{"compound": "BaSrBi", "space_group": "Imm2, no. 44", "method": "r²SCAN", "remark": "doubtful: it includes the strain energy of another functional's geometry", "ΔEf [eV/atom]": -0.93}